HSE06 on r2SCAN geometries run on a-InGaZnO4, Ga atom (bonded to 5 O; 3.67 Å from the defect) at an O vacancy holding one H (charge -1; as H on metal; the missing O was bonded to 3 In and 1 Zn; nearest metals In at 2.1 Å, Zn at 2.3 Å, In at 2.5 Å, In at 2.8 Å and Ga at 3.0 Å) (remark: such values missed their lab check; a learned potential made the glass; it may ionize in a larger cell; metals trap two of the electrons, and in HSE06 such forms are almost never as stable as charge +1; includes a lasting rearrangement of the glass) finished: ⁷¹Ga quadrupolar coupling constant C_Q = -25.6 MHz